HSE06 ΔSCF on r2SCAN+rVV10 geometries run on hydroxylated (-111) surface of monoclinic ZrO2 with 4.5 bridging OH groups per nm², surface Zr atom (bonded to 6 O, and to Cl of the adsorbate; 1.5 Å below the adsorbate-free surface's top heavy atom) beside intact adsorbed SiH2Cl2, adsorbed at an areal density of 0.75/nm² (remark: its lab check passed, but had no case like this; its calibration, in a metal, may not carry over; at best metastable, as a reacted form is lower; a bond of the surface opens; less sure for a transition metal in a compound) finished: E_B(Zr 3d5/2) (adsorbate-free surface E_vac = 0, calibrated to one experimental line) = 186.26 eV